Relaxed structures from a DFT study of Mn substituting for Si at the (111) twin boundary in MnP-type NiSi

They can include metastable forms and reference structures, such as a clean host or a free molecule. Learned potentials proposed many of the starting structures, and made any amorphous part.

A slab (MnNi120Si119, net moment 4.3 μB), relaxed in r2SCAN with the first 42 atoms held:
240
Lattice="10.3848 6.2326 0 -7.9396 6.2326 0 0 0 37.08" pbc="T T F"
Si -6.46 6.604 17.323
Si -0.352 6.603 17.323
Si 5.756 6.603 17.323
Ni -4.723 5.061 17.432
Ni 1.385 5.062 17.432
Ni 7.494 5.061 17.432
Si -2.501 4.282 17.643
Si 3.607 4.282 17.643
Si 1.776 10.515 17.643
Ni 2.162 2.571 17.686
Si -0.055 3.265 17.675
Ni 0.33 8.804 17.686
Ni 6.438 8.804 17.686
Si -1.886 9.498 17.675
Si 4.222 9.498 17.675
Si -4.05 7.264 17.844
Si 2.059 7.263 17.844
Si 8.167 7.263 17.844
Ni 0.085 1.333 18.978
Ni -0.811 5.036 18.977
Ni 5.298 5.035 18.977
Ni -1.746 7.565 18.978
Ni 4.362 7.565 18.978
Ni 3.466 11.268 18.977
Si -4.04 7.27 20.108
Si 2.068 7.269 20.108
Si 8.176 7.269 20.108
Ni 2.168 2.575 20.275
Si -0.048 3.268 20.272
Si -2.494 4.283 20.309
Si 3.614 4.283 20.309
Ni 0.337 8.808 20.275
Ni 6.445 8.808 20.275
Si -1.879 9.5 20.272
Si 4.229 9.5 20.272
Si 1.783 10.516 20.309
Ni -4.713 5.064 20.511
Ni 1.395 5.064 20.511
Ni 7.504 5.064 20.511
Si -6.449 6.605 20.629
Si -0.341 6.605 20.629
Si 5.767 6.605 20.629
Ni -0.961 1 6.498
Ni -2.792 7.233 6.498
Ni 3.316 7.233 6.498
Ni -1.702 4.899 6.86
Ni 4.406 4.899 6.86
Ni 2.574 11.132 6.86
Si -5.632 5.254 7.185
Si 0.476 5.254 7.184
Si 6.585 5.254 7.185
Si 0.716 1.933 7.529
Si -1.793 2.803 7.473
Si 4.315 2.803 7.473
Si -1.116 8.166 7.529
Si 4.992 8.166 7.529
Si 2.484 9.036 7.473
Ni -3.953 3.65 7.609
Ni 2.155 3.65 7.609
Ni 0.324 9.882 7.609
Ni -5.075 7.37 7.868
Ni 1.033 7.37 7.868
Ni 7.141 7.37 7.869
Si -3.357 5.817 8.052
Si 2.751 5.817 8.052
Si 8.859 5.818 8.052
Ni -7.154 6.217 8.806
Ni -1.046 6.217 8.806
Ni 5.062 6.217 8.806
Ni -0.141 3.713 8.914
Ni 5.967 3.713 8.914
Ni 4.136 9.945 8.914
Si -4.02 4.027 9.793
Si 2.088 4.027 9.793
Si 0.257 10.26 9.793
Ni -2.258 2.537 9.916
Ni 3.85 2.537 9.916
Ni 2.019 8.769 9.916
Si 0.001 1.758 10.109
Si -5.479 6.99 10.11
Si 0.629 6.99 10.11
Si 6.737 6.99 10.11
Si -1.831 7.991 10.109
Si 4.278 7.991 10.109
Ni -3.24 6.22 10.315
Ni 2.869 6.22 10.315
Ni 8.977 6.22 10.315
Si -1.516 4.673 10.481
Si 4.592 4.673 10.481
Si 2.761 10.906 10.481
Ni -5.393 4.996 11.281
Ni 0.715 4.996 11.281
Ni 6.823 4.996 11.281
Ni 1.69 2.501 11.529
Ni -0.142 8.734 11.529
Ni 5.967 8.734 11.529
Si -2.161 2.815 12.207
Si 3.948 2.815 12.206
Si 2.116 9.048 12.207
Ni -0.445 1.293 12.439
Ni -2.277 7.525 12.439
Ni 3.831 7.526 12.439
Si -3.676 5.759 12.604
Si 2.432 5.759 12.604
Si 8.54 5.759 12.604
Si -6.138 6.748 12.669
Si -0.029 6.748 12.669
Si 6.079 6.748 12.669
Ni -1.429 4.984 12.791
Ni 4.679 4.984 12.79
Ni 2.848 11.217 12.791
Si 0.28 3.453 13.023
Si -1.552 9.686 13.023
Si 4.557 9.686 13.023
Ni -3.561 3.759 13.736
Ni 2.547 3.759 13.736
Ni 0.716 9.992 13.736
Ni -4.411 7.508 13.989
Ni 1.698 7.508 13.989
Ni 7.806 7.507 13.99
Si -0.323 1.558 14.73
Si -2.155 7.79 14.73
Si 3.953 7.79 14.73
Ni -6.545 6.265 14.98
Ni -0.437 6.265 14.98
Ni 5.672 6.265 14.98
Si -1.845 4.519 15.084
Si 4.263 4.519 15.084
Si 2.431 10.751 15.084
Si -4.31 5.504 15.171
Si 1.798 5.504 15.171
Si 7.906 5.504 15.171
Ni 0.403 3.722 15.306
Ni -1.428 9.954 15.307
Ni 4.68 9.955 15.307
Si 2.115 2.201 15.479
Si 0.284 8.434 15.48
Si 6.392 8.434 15.48
Ni -1.717 2.547 16.219
Ni -3.549 8.78 16.219
Ni 2.559 8.78 16.219
Ni -2.574 6.267 16.495
Ni 3.534 6.267 16.495
Ni 9.643 6.267 16.494
Ni -2.56 6.271 21.45
Ni 3.546 6.271 21.452
Ni 9.654 6.268 21.455
Ni -1.707 2.552 21.735
Ni -3.538 8.782 21.734
Ni 2.569 8.785 21.735
Si 2.125 2.198 22.477
Si 0.296 8.433 22.478
Si 6.401 8.432 22.474
Ni 0.416 3.723 22.638
Ni -1.416 9.953 22.64
Ni 4.693 9.954 22.634
Si -4.3 5.505 22.771
Si 1.808 5.505 22.774
Si 7.916 5.503 22.773
Si -1.831 4.526 22.87
Si 4.273 4.523 22.861
Si 2.444 10.755 22.878
Ni -6.537 6.266 22.985
Ni -0.425 6.269 22.982
Ni 5.683 6.266 22.97
Si -0.31 1.564 23.219
Si -2.144 7.792 23.218
Si 3.965 7.793 23.216
Ni -4.401 7.498 23.964
Ni 1.711 7.501 23.961
Ni 7.819 7.505 23.953
Ni -3.554 3.764 24.203
Ni 2.556 3.759 24.204
Ni 0.723 9.992 24.214
Si 0.305 3.459 24.935
Si -1.531 9.687 24.935
Si 4.566 9.692 24.924
Ni 4.693 4.986 25.147
Ni -1.409 4.997 25.171
Ni 2.849 11.223 25.191
Si 8.539 5.761 25.343
Si -6.116 6.739 25.303
Si 6.092 6.748 25.278
Si -0.001 6.751 25.307
Si -3.662 5.751 25.352
Si 2.453 5.754 25.352
Ni -0.423 1.294 25.505
Ni -2.257 7.517 25.505
Ni 3.848 7.529 25.5
Si -2.14 2.826 25.703
Si 3.965 2.813 25.713
Si 2.121 9.041 25.723
Ni 1.718 2.503 26.434
Ni 5.985 8.739 26.421
Ni -0.136 8.734 26.453
Ni -5.366 4.966 26.68
Ni 0.747 4.985 26.688
Ni 6.834 4.998 26.689
Si 4.549 4.664 27.442
Si -1.5 4.692 27.48
Si 2.786 10.89 27.497
Ni -3.227 6.2 27.63
Ni 2.864 6.203 27.617
Ni 9.035 6.203 27.6
Si 0.053 1.735 27.829
Si 6.811 6.998 27.812
Si 4.302 7.936 27.827
Si -1.814 7.952 27.831
Si -5.476 6.952 27.875
Si 0.621 6.952 27.908
Ni -2.203 2.516 27.962
Ni 3.86 2.495 27.977
Ni 2.038 8.706 27.986
Si -3.957 4.034 28.185
Si 2.163 4.067 28.211
Si 0.331 10.283 28.186
Ni 5.992 3.723 28.896
Ni -0.135 3.709 28.987
Ni 4.139 9.915 29.008
Ni 5.159 6.144 29.075
Ni -7.198 6.202 29.241
Ni -1.144 6.214 29.258
Si -3.26 5.846 30.021
Si 8.978 5.915 29.99
Ni -5.08 7.375 30.09
Ni 7.141 7.376 30.058
Ni 0.846 7.468 30.137
Si -1.82 2.813 30.34
Si 4.881 8.079 30.337
Si 2.451 8.964 30.328
Si 0.579 1.94 30.408
Si 4.282 2.902 30.352
Ni -3.99 3.591 30.35
Ni 2.121 3.579 30.355
Si 0.686 5.298 30.415
Mn 3.074 6.084 30.402
Si -1.323 8.271 30.409
Ni 0.315 9.909 30.364
Si -5.547 5.235 30.595
Si 6.664 5.236 30.58

A slab (MnNi120Si119, net moment 4.6 μB), relaxed in r2SCAN with the first 42 atoms held:
240
Lattice="10.3848 6.2326 0 -7.9396 6.2326 0 0 0 37.08" pbc="T T F"
Si -6.46 6.604 17.323
Si -0.352 6.603 17.323
Si 5.756 6.603 17.323
Ni -4.723 5.061 17.432
Ni 1.385 5.062 17.432
Ni 7.494 5.061 17.432
Si -2.501 4.282 17.643
Si 3.607 4.282 17.643
Si 1.776 10.515 17.643
Ni 2.162 2.571 17.686
Si -0.055 3.265 17.675
Ni 0.33 8.804 17.686
Ni 6.438 8.804 17.686
Si -1.886 9.498 17.675
Si 4.222 9.498 17.675
Si -4.05 7.264 17.844
Si 2.059 7.263 17.844
Si 8.167 7.263 17.844
Ni 0.085 1.333 18.978
Ni -0.811 5.036 18.977
Ni 5.298 5.035 18.977
Ni -1.746 7.565 18.978
Ni 4.362 7.565 18.978
Ni 3.466 11.268 18.977
Si -4.04 7.27 20.108
Si 2.068 7.269 20.108
Si 8.176 7.269 20.108
Ni 2.168 2.575 20.275
Si -0.048 3.268 20.272
Si -2.494 4.283 20.309
Si 3.614 4.283 20.309
Ni 0.337 8.808 20.275
Ni 6.445 8.808 20.275
Si -1.879 9.5 20.272
Si 4.229 9.5 20.272
Si 1.783 10.516 20.309
Ni -4.713 5.064 20.511
Ni 1.395 5.064 20.511
Ni 7.504 5.064 20.511
Si -6.449 6.605 20.629
Si -0.341 6.605 20.629
Si 5.767 6.605 20.629
Ni -0.961 0.999 6.498
Ni -2.793 7.232 6.498
Ni 3.315 7.232 6.497
Ni -1.703 4.899 6.86
Ni 4.405 4.899 6.86
Ni 2.574 11.132 6.86
Si -5.632 5.254 7.185
Si 0.476 5.254 7.185
Si 6.584 5.254 7.185
Si 0.715 1.933 7.529
Si -1.794 2.802 7.473
Si 4.315 2.802 7.473
Si -1.117 8.165 7.529
Si 4.992 8.165 7.529
Si 2.483 9.035 7.473
Ni -3.954 3.649 7.609
Ni 2.155 3.649 7.609
Ni 0.323 9.882 7.609
Ni -5.076 7.369 7.868
Ni 1.032 7.369 7.869
Ni 7.14 7.369 7.869
Si -3.358 5.817 8.052
Si 2.75 5.817 8.052
Si 8.859 5.817 8.052
Ni -7.154 6.217 8.806
Ni -1.046 6.217 8.806
Ni 5.062 6.217 8.806
Ni -0.142 3.712 8.914
Ni 5.966 3.712 8.914
Ni 4.135 9.945 8.914
Si -4.02 4.027 9.793
Si 2.088 4.027 9.793
Si 0.256 10.26 9.793
Ni -2.258 2.536 9.916
Ni 3.85 2.536 9.916
Ni 2.018 8.769 9.916
Si 0 1.758 10.109
Si -5.48 6.989 10.11
Si 0.629 6.989 10.11
Si 6.737 6.989 10.11
Si -1.831 7.99 10.109
Si 4.277 7.99 10.109
Ni -3.24 6.22 10.315
Ni 2.868 6.22 10.315
Ni 8.976 6.22 10.315
Si -1.516 4.673 10.481
Si 4.592 4.673 10.481
Si 2.76 10.905 10.481
Ni -5.393 4.995 11.281
Ni 0.715 4.995 11.281
Ni 6.823 4.995 11.281
Ni 1.689 2.501 11.529
Ni -0.142 8.733 11.529
Ni 5.966 8.733 11.529
Si -2.161 2.815 12.206
Si 3.947 2.815 12.206
Si 2.116 9.047 12.206
Ni -0.446 1.292 12.439
Ni -2.277 7.525 12.439
Ni 3.831 7.525 12.439
Si -3.676 5.759 12.604
Si 2.432 5.759 12.604
Si 8.54 5.759 12.604
Si -6.138 6.748 12.669
Si -0.03 6.748 12.669
Si 6.078 6.748 12.669
Ni -1.429 4.984 12.79
Ni 4.679 4.984 12.79
Ni 2.848 11.216 12.79
Si 0.28 3.453 13.023
Si -1.552 9.685 13.023
Si 4.556 9.685 13.023
Ni -3.561 3.759 13.736
Ni 2.547 3.759 13.736
Ni 0.716 9.991 13.736
Ni -4.411 7.507 13.989
Ni 1.697 7.507 13.989
Ni 7.805 7.507 13.989
Si -0.324 1.557 14.73
Si -2.155 7.79 14.73
Si 3.953 7.79 14.73
Ni -6.545 6.265 14.98
Ni -0.437 6.265 14.98
Ni 5.672 6.264 14.98
Si -1.846 4.518 15.084
Si 4.263 4.519 15.084
Si 2.431 10.751 15.084
Si -4.31 5.504 15.171
Si 1.798 5.504 15.171
Si 7.906 5.504 15.171
Ni 0.403 3.722 15.307
Ni -1.428 9.954 15.307
Ni 4.68 9.954 15.307
Si 2.115 2.201 15.48
Si 0.284 8.434 15.48
Si 6.392 8.434 15.48
Ni -1.718 2.547 16.219
Ni -3.549 8.78 16.219
Ni 2.559 8.78 16.219
Ni -2.574 6.267 16.495
Ni 3.534 6.267 16.494
Ni 9.642 6.267 16.495
Ni 3.549 6.27 21.448
Ni -2.562 6.27 21.453
Ni 9.653 6.269 21.455
Ni -1.71 2.551 21.734
Ni -3.538 8.783 21.738
Ni 2.568 8.783 21.732
Si 2.126 2.196 22.475
Si 0.293 8.433 22.476
Si 6.402 8.435 22.477
Ni 0.417 3.72 22.628
Ni -1.417 9.953 22.643
Ni 4.693 9.955 22.635
Si -4.303 5.51 22.774
Si 1.808 5.503 22.769
Si 7.914 5.504 22.775
Si -1.834 4.524 22.87
Si 4.277 4.526 22.868
Si 2.44 10.754 22.869
Ni -6.538 6.266 22.976
Ni -0.427 6.267 22.975
Ni 5.68 6.268 22.981
Si -0.315 1.561 23.224
Si -2.145 7.79 23.227
Si 3.963 7.792 23.215
Ni -4.401 7.505 23.967
Ni 1.708 7.503 23.958
Ni 7.817 7.505 23.958
Ni -3.56 3.77 24.211
Ni 2.561 3.76 24.201
Ni 0.72 9.993 24.214
Si 0.295 3.458 24.916
Si -1.534 9.686 24.938
Si 4.569 9.676 24.923
Ni -1.422 4.995 25.168
Ni 4.693 4.992 25.172
Ni 2.857 11.213 25.163
Si 2.438 5.752 25.331
Si -6.126 6.739 25.285
Si -0.012 6.747 25.29
Si 6.107 6.741 25.298
Si -3.663 5.762 25.361
Si 8.558 5.762 25.353
Ni -0.43 1.302 25.52
Ni -2.259 7.522 25.522
Ni 3.85 7.518 25.502
Si -2.148 2.826 25.704
Si 3.963 2.82 25.724
Si 2.124 9.039 25.721
Ni 1.709 2.504 26.415
Ni -0.127 8.725 26.445
Ni 5.982 8.727 26.431
Ni -5.371 4.971 26.662
Ni 0.732 4.981 26.66
Ni 6.854 4.987 26.678
Si -1.517 4.697 27.483
Si 4.602 4.675 27.478
Si 2.763 10.884 27.459
Ni 2.89 6.206 27.593
Ni 9.007 6.211 27.638
Ni -3.241 6.212 27.661
Si -5.49 6.974 27.821
Si 4.314 7.939 27.829
Si -1.802 7.955 27.848
Si 0.058 1.737 27.868
Ni -2.217 2.496 27.947
Si 0.627 6.938 27.89
Si 6.758 6.965 27.892
Ni 3.868 2.519 27.99
Ni 2.025 8.715 27.987
Si -3.97 4.02 28.184
Si 2.13 4.053 28.168
Si 0.328 10.286 28.18
Ni 6.014 3.729 28.948
Ni -0.138 3.729 28.959
Ni 4.143 9.911 28.956
Ni -7.172 6.157 29.15
Ni -1.086 6.195 29.264
Ni 5.043 6.182 29.254
Si -3.22 5.82 30.025
Si 2.871 5.931 29.977
Si 9.048 5.891 30.047
Ni -5.02 7.355 29.997
Ni 0.99 7.331 30.14
Ni 7.187 7.418 30.112
Si -1.926 3.072 30.25
Ni 2.289 3.634 30.306
Ni 0.366 9.854 30.343
Si 4.383 2.734 30.382
Ni -4.064 3.653 30.378
Si -1.221 8.215 30.395
Si 4.862 8.164 30.387
Si 2.481 8.968 30.356
Si -5.594 5.3 30.549
Mn 0.411 1.874 30.649
Si 0.629 5.132 30.623
Si 6.742 5.242 30.575

A slab (MnNi120Si119, net moment 4.6 μB), relaxed in r2SCAN with the first 42 atoms held:
240
Lattice="10.3848 6.2326 0 -7.9396 6.2326 0 0 0 37.08" pbc="T T F"
Si -6.46 6.604 17.323
Si -0.352 6.603 17.323
Si 5.756 6.603 17.323
Ni -4.723 5.061 17.432
Ni 1.385 5.062 17.432
Ni 7.494 5.061 17.432
Si -2.501 4.282 17.643
Si 3.607 4.282 17.643
Si 1.776 10.515 17.643
Ni 2.162 2.571 17.686
Si -0.055 3.265 17.675
Ni 0.33 8.804 17.686
Ni 6.438 8.804 17.686
Si -1.886 9.498 17.675
Si 4.222 9.498 17.675
Si -4.05 7.264 17.844
Si 2.059 7.263 17.844
Si 8.167 7.263 17.844
Ni 0.085 1.333 18.978
Ni -0.811 5.036 18.977
Ni 5.298 5.035 18.977
Ni -1.746 7.565 18.978
Ni 4.362 7.565 18.978
Ni 3.466 11.268 18.977
Si -4.04 7.27 20.108
Si 2.068 7.269 20.108
Si 8.176 7.269 20.108
Ni 2.168 2.575 20.275
Si -0.048 3.268 20.272
Si -2.494 4.283 20.309
Si 3.614 4.283 20.309
Ni 0.337 8.808 20.275
Ni 6.445 8.808 20.275
Si -1.879 9.5 20.272
Si 4.229 9.5 20.272
Si 1.783 10.516 20.309
Ni -4.713 5.064 20.511
Ni 1.395 5.064 20.511
Ni 7.504 5.064 20.511
Si -6.449 6.605 20.629
Si -0.341 6.605 20.629
Si 5.767 6.605 20.629
Ni -0.961 1 6.497
Ni -2.792 7.233 6.498
Ni 3.316 7.233 6.498
Ni -1.702 4.9 6.86
Ni 4.406 4.9 6.86
Ni 2.574 11.132 6.86
Si -5.632 5.254 7.185
Si 0.477 5.255 7.185
Si 6.585 5.254 7.184
Si 0.716 1.933 7.528
Si -1.793 2.803 7.473
Si 4.315 2.803 7.473
Si -1.116 8.166 7.529
Si 4.992 8.166 7.529
Si 2.484 9.036 7.473
Ni -3.953 3.65 7.609
Ni 2.155 3.65 7.609
Ni 0.324 9.883 7.609
Ni -5.075 7.37 7.869
Ni 1.033 7.37 7.869
Ni 7.141 7.37 7.869
Si -3.357 5.818 8.052
Si 2.751 5.818 8.052
Si 8.859 5.818 8.052
Ni -7.154 6.217 8.806
Ni -1.045 6.218 8.806
Ni 5.063 6.217 8.806
Ni -0.141 3.713 8.914
Ni 5.967 3.713 8.914
Ni 4.136 9.945 8.914
Si -4.02 4.027 9.793
Si 2.088 4.027 9.793
Si 0.257 10.26 9.793
Ni -2.258 2.537 9.916
Ni 3.85 2.537 9.916
Ni 2.019 8.769 9.916
Si 0.001 1.758 10.109
Si -5.479 6.99 10.11
Si 0.629 6.99 10.11
Si 6.737 6.99 10.11
Si -1.83 7.991 10.109
Si 4.278 7.991 10.109
Ni -3.239 6.22 10.315
Ni 2.869 6.22 10.315
Ni 8.977 6.22 10.315
Si -1.516 4.673 10.481
Si 4.593 4.673 10.481
Si 2.761 10.906 10.481
Ni -5.393 4.996 11.281
Ni 0.716 4.996 11.281
Ni 6.824 4.996 11.281
Ni 1.69 2.501 11.529
Ni -0.141 8.734 11.529
Ni 5.967 8.734 11.529
Si -2.16 2.815 12.207
Si 3.948 2.815 12.206
Si 2.116 9.048 12.207
Ni -0.445 1.293 12.439
Ni -2.276 7.526 12.439
Ni 3.832 7.525 12.439
Si -3.676 5.759 12.604
Si 2.432 5.759 12.604
Si 8.541 5.759 12.604
Si -6.137 6.749 12.669
Si -0.029 6.748 12.669
Si 6.079 6.748 12.669
Ni -1.428 4.984 12.791
Ni 4.68 4.984 12.79
Ni 2.848 11.217 12.791
Si 0.28 3.453 13.023
Si -1.551 9.686 13.023
Si 4.557 9.686 13.023
Ni -3.561 3.759 13.736
Ni 2.547 3.759 13.736
Ni 0.716 9.992 13.736
Ni -4.411 7.508 13.989
Ni 1.698 7.508 13.99
Ni 7.806 7.508 13.989
Si -0.323 1.558 14.73
Si -2.155 7.79 14.73
Si 3.954 7.79 14.73
Ni -6.545 6.265 14.98
Ni -0.437 6.265 14.98
Ni 5.672 6.265 14.98
Si -1.845 4.519 15.085
Si 4.263 4.519 15.084
Si 2.432 10.751 15.084
Si -4.31 5.504 15.171
Si 1.798 5.504 15.171
Si 7.906 5.504 15.171
Ni 0.403 3.722 15.307
Ni -1.428 9.954 15.307
Ni 4.68 9.955 15.307
Si 2.115 2.201 15.479
Si 0.284 8.434 15.48
Si 6.392 8.434 15.48
Ni -1.717 2.547 16.219
Ni -3.549 8.78 16.219
Ni 2.559 8.78 16.22
Ni -2.574 6.267 16.495
Ni 3.534 6.267 16.494
Ni 9.643 6.267 16.495
Ni -2.561 6.271 21.449
Ni 9.656 6.269 21.449
Ni 3.545 6.269 21.456
Ni -1.708 2.552 21.733
Ni -3.538 8.783 21.735
Ni 2.571 8.783 21.736
Si 2.129 2.2 22.478
Si 0.297 8.43 22.477
Si 6.402 8.428 22.475
Ni 0.419 3.721 22.632
Ni -1.413 9.953 22.636
Ni 4.694 9.951 22.638
Si -4.303 5.508 22.771
Si 1.81 5.503 22.778
Si 7.918 5.503 22.77
Si -1.833 4.525 22.863
Si 4.276 4.522 22.871
Si 2.447 10.755 22.871
Ni -6.535 6.268 22.98
Ni -0.424 6.266 22.977
Ni 5.684 6.264 22.977
Si -0.312 1.561 23.212
Si -2.142 7.791 23.215
Si 3.966 7.789 23.226
Ni -4.398 7.507 23.965
Ni 1.714 7.502 23.961
Ni 7.819 7.503 23.957
Ni -3.554 3.763 24.202
Ni 2.562 3.761 24.215
Ni 0.729 9.992 24.209
Si 0.3 3.454 24.922
Si -1.532 9.681 24.924
Si 4.575 9.68 24.928
Ni -1.416 4.991 25.154
Ni 4.7 4.983 25.172
Ni 2.863 11.22 25.174
Si -3.659 5.759 25.338
Si 8.556 5.755 25.338
Si -6.115 6.746 25.296
Si 0.001 6.741 25.296
Si 6.103 6.738 25.292
Si 2.45 5.755 25.358
Ni -0.424 1.287 25.498
Ni -2.253 7.523 25.503
Ni 3.852 7.519 25.524
Si -2.144 2.816 25.703
Si 3.961 2.814 25.738
Si 2.134 9.049 25.72
Ni 1.705 2.502 26.436
Ni -0.118 8.732 26.43
Ni 5.985 8.721 26.432
Ni -5.361 4.978 26.663
Ni 0.741 4.983 26.669
Ni 6.856 4.979 26.665
Si -1.519 4.678 27.448
Si 4.61 4.688 27.486
Si 2.781 10.92 27.489
Ni -3.225 6.21 27.617
Ni 2.888 6.215 27.648
Ni 8.996 6.204 27.615
Si 0.035 1.693 27.819
Si -1.809 7.973 27.813
Si 4.316 7.953 27.849
Si 0.64 6.948 27.886
Si 6.74 6.945 27.888
Si -5.474 6.958 27.865
Ni -2.246 2.494 27.953
Ni 3.868 2.515 28.007
Ni 2.045 8.73 27.981
Si -3.963 4.036 28.171
Si 2.155 4.069 28.185
Si 0.334 10.281 28.173
Ni -0.092 3.681 28.848
Ni 6.026 3.717 28.945
Ni 4.165 9.942 28.96
Ni -1.114 6.216 29.174
Ni -7.177 6.222 29.274
Ni 5.013 6.199 29.272
Si -3.202 5.84 29.99
Si 9.01 5.904 30.013
Si 2.803 5.863 30.057
Ni -5.025 7.321 30.078
Ni 1.023 7.365 30.091
Ni 7.181 7.403 30.095
Si 0.71 2.052 30.349
Si -1.754 2.911 30.285
Ni -3.935 3.61 30.339
Ni 2.378 3.566 30.308
Si 2.504 8.977 30.347
Ni 0.375 9.874 30.343
Si -1.147 8.168 30.38
Si 4.89 8.187 30.409
Si -3.488 8.9 30.373
Si -5.51 5.206 30.596
Si 6.723 5.246 30.574
Mn 0.408 5.055 30.856
